Calculated properties

Ni3Au3Te8 (R-3m), Bi substituting for Au (6-fold site), 1 in 6
functional: WC
average DOS within approximately ±0.4 eV of the Fermi level: 0.637 states/eV per atom